Computed values

formula, space group, case, method, result
monoclinic Mn2FePtNiPd7, "Cm, #8", -, r2SCAN, formation enthalpy -0.3 eV per atom
alpha″-Fe8N(101) surface, -, 8.3 Å thin film, PBEsol, E_vac − EF 5.0 eV
orthorhombic Ca2CuO3, "Immm, #71", "In substitutional on Cu, 1 in every 5 substituted", r²SCAN+SOC, density of states within about 0.4 eV of the Fermi energy 0.161 states/eV per atom
triclinic ZrS2Br2, "P-1, #2", "sheet, layer number N = 1", HSE06+D3(BJ), average electron effective mass 2.86 m_e
rhombohedral Hg3ZnSTe3, "R3m, #160", "In substitutional on Zn, 1 in every 4 substituted", PBEsol, substitution energy E_sub 0.5 eV
cubic NaLi2Sb, "Fm-3m, #225", -, r2SCAN, lattice parameter a 6.807 angstrom
orthorhombic Zr6NO2, "Pnnm, #58", -, LDA, density of states within about 0.4 eV of the Fermi energy 0.607 states/eV per atom
monoclinic Ta2Te2Se, "Pm, #6", -, HSE06, calculated Eg 0.0 eV
La2Ni2Ga, C2/c, "(010) surface, 5.5 Å film", HSEsol, density of states within about 0.2 eV of the Fermi energy 0.540 states/eV per atom
Ba2Nb2O7, P21, "Na substituting for Ba (12-fold site), 1 in 8", RS-DDH, calculated energy separation between the highest filled and lowest empty states 0.000 eV; total magnetization of the cell 1 Bohr magnetons; maximum spin magnetic moment on a single atom 0.103 Bohr magnetons
trirutile-type MgBi2O6, -, "Co substitutional on Bi, 1 in every 8 substituted", PBEsol, total magnetization of the cell 2.074 Bohr magnetons; maximum spin magnetic moment on a single atom 1.072 Bohr magnetons
tetragonal Ba2Ca2SbBiS, "I4mm, #107", -, r2SCAN, formation enthalpy -1.6 eV per atom